formula & symmetry & case & method & remark & surface formation energy [J/m2] \\
\hline
FeCoNi & I4mm & (100) surface, 4.9 Å film & r2SCAN & doubtful: it includes the strain energy of another functional's geometry & 2.53 \\